Calculated properties

Compound; System; Method; Remark; Calculated undoped band-gap energy Eg0 [eV]
bulk SiGe (F-43m) in which 1.56% of the silicon sites are occupied by vanadium (impurity density 3.7×10²⁰ cm⁻³); ordered alloy, periodic array of neutral dopants, at the undoped r2SCAN lattice, no spin-orbit coupling; DFT (r2SCAN); not checked against measurements; 0.774